Simulation summary

Within r2SCAN+rVV10, BaCaAs2O7 in P-1 is found to have a net moment of 0.0 μB/atom. Within r2SCAN+rVV10, NbNBr₂ in P4bm, No. 100 is found to have a net moment of 0.0 μB/atom.